[r2SCAN+U] Na4Fe(P3O9)2·4H2O in P-1: E_form = -2.0 eV atom⁻¹